r2SCAN gives CuAl2Se3Cl in Cm an effective mass of electrons of 0.23 m₀.
LDA predicts that rhombohedral YGaN$_{2}$ in R3m has an effective mass of electrons of 0.18 m₀.
PBEsol gives rhombohedral CdIn$_{4}$P$_{4}$S in R3m an effective mass of electrons of 0.05 m₀.
WC predicts that orthorhombic Mg$_{3}$HfTi$_{2}$Ir$_{3}$Ga$_{3}$ in Imm2 (remark: doubtful) has an effective mass of electrons of 1.46 m₀.
BEEF-vdW gives tetragonal Fr$_{2}$PI$_{5}$ in I4mm an effective mass of electrons of 0.69 m₀.
GAM gives cubic Fr$_{2}$AgBiBr$_{6}$ in Fm$\bar{3}$m an effective mass of electrons of 0.30 m₀.
r2SCAN gives ZnSiPBi in I212121 (remark: doubtful: the gap is so narrow that the bands may be inverted) an effective mass of electrons of 0.05 m₀.
TASK predicts that Ba2AuP in R-3m has an effective mass of electrons of 0.41 m₀.
TM gives orthorhombic Ti$_{3}$Mn$_{3}$IrRh$_{2}$Sn$_{3}$ in Imm2 (remark: doubtful: the cell isn't fully relaxed) an effective mass of electrons of 1.92 m₀.
LMBJ gives cubic Ba$_{2}$AlTaO$_{6}$ in Fm$\bar{3}$m an effective mass of electrons of 1.09 m₀.
PBEsol gives trigonal LaLiSe2 in P-3m1 an effective mass of electrons of 0.63 m₀.
mTASK gives trigonal LaZrSbO$_{6}$ in P312 an effective mass of electrons of 0.82 m₀.
PBEsol predicts that tetragonal LiCuGa$_{2}$Se$_{4}$ in I$\bar{4}$2m has an effective mass of electrons of 0.10 m₀.
r2SCAN predicts that trigonal SnPbSi$_{2}$Se$_{6}$ in P312 (remark: doubtful: the gap is so narrow that the bands may be inverted) has an effective mass of electrons of 0.42 m₀.
HSE06+D3(BJ) predicts that Bi2SbAsSe2Te4 in Pm has an effective mass of electrons of 0.16 m₀.
PBEsol predicts that BeHg3S4 in I-42m has an effective mass of electrons of 0.07 m₀.
PBEsol+D3(BJ) gives Mg2Cd2Se3S in P1 an effective mass of electrons of 0.13 m₀.
BEEF-vdW gives tetragonal AgMg$_{2}$GaSe$_{4}$ in I$\bar{4}$2m an effective mass of electrons of 0.15 m₀.
HISS+SOC predicts that orthorhombic Au$_{2}$HgSiS$_{2}$Se$_{2}$ in Fmm2 has an effective mass of electrons of 0.12 m₀.
MVS gives monoclinic ZrTeS$_{4}$ in P2/m (remark: doubtful) an effective mass of electrons of 0.66 m₀.
r2SCAN gives trigonal SrAl$_{2}$C$_{2}$ in P$\bar{3}$m1 an effective mass of electrons of 0.36 m₀.
SOGGA predicts that tetragonal Ge$_{3}$Si$_{11}$ in I$\bar{4}$m2 (remark: doubtful) has an effective mass of electrons of 0.26 m₀.
PBEsol predicts that tetragonal AgCd$_{2}$GaSe$_{4}$ in I$\bar{4}$ (remark: doubtful: the gap is so narrow that the bands may be inverted) has an effective mass of electrons of 0.03 m₀.
SOGGA gives monoclinic KNa$_{2}$POS$_{3}$ in Cm an effective mass of electrons of 0.36 m₀.